Q: What does DFT (r2SCAN) give for Li3V4B10F2 (R-3m)?
A: The Wulff-averaged surface energy is 1.43 J/m², the equilibrium morphology flatness is 2.67 and the equilibrium crystal shape (ECS) elongation is 1.

Task: estimate the r2SCAN+rVV10 result for Hg₂ZnBeTe₄ (I-42m) (face: (0 0 1)).
Answer: Wulff-averaged surface energy 0.34 J/m², surface area fraction of the dominant form on the equilibrium crystal shape 65 %, equilibrium morphology flatness 1.09, equilibrium crystal shape (ECS) elongation 1, sphericity of the Wulff shape 0.91 and 5 nm particle formation energy -0.220 eV per atom

Q: What does r2SCAN+rVV10 give for zinc(II) oxide?
A: The Wulff-averaged surface energy is 1.52 J/m², the surface area fraction of the dominant form on the equilibrium crystal shape is 42 % and the equilibrium morphology flatness is 1.

Q: What does DFT (r2SCAN) give for Bi₃O₄F (I23) (remark: with most of the surface rearranged)?
A: The Wulff-averaged surface energy is 0.51 J/m², the equilibrium morphology flatness is 1, the equilibrium crystal shape (ECS) elongation is 1, the sphericity of the Wulff shape is 0.95 and the 5 nm particle formation energy is -1.460 eV per atom.

Q: What does DFT (r2SCAN) give for Sm2Ni2Si2Br (P-4m2)?
A: The Wulff-averaged surface energy is 0.77 J/m², the surface area fraction of the dominant form on the equilibrium crystal shape is 49 %, the equilibrium morphology flatness is 2.45, the equilibrium crystal shape (ECS) elongation is 1, the sphericity of the Wulff shape is 0.81 and the 5 nm particle formation energy is -0.909 eV per atom.

Task: estimate the r2SCAN+rVV10 result for CaThGeTe (P4/mmm) (face: (0 0 1)).
Answer: Wulff-averaged surface energy 0.71 J/m², surface area fraction of the dominant form on the equilibrium crystal shape 64 %, equilibrium morphology flatness 1.11, equilibrium crystal shape (ECS) elongation 1, sphericity of the Wulff shape 0.80 and 5 nm particle formation energy -1.053 eV per atom

Q: What does r2SCAN+rVV10 give for KNaZnSiSe₄ (P4/nbm)?
A: The Wulff-averaged surface energy is 0.38 J/m², the surface area fraction of the dominant form on the equilibrium crystal shape is 33 %, the equilibrium morphology flatness is 1, the equilibrium crystal shape (ECS) elongation is 2.14, the sphericity of the Wulff shape is 0.89 and the 5 nm particle formation energy is -0.903 eV per atom.

Task: estimate the DFT (r2SCAN) result for NaHf₂TaN₄ (P6₃/mmc) (remark: with most of the surface rearranged).
Answer: Wulff-averaged surface energy 1.59 J/m², surface area fraction of the dominant form on the equilibrium crystal shape 52 %, equilibrium morphology flatness 1.66, equilibrium crystal shape (ECS) elongation 1, sphericity of the Wulff shape 0.90 and 5 nm particle formation energy -1.397 eV per atom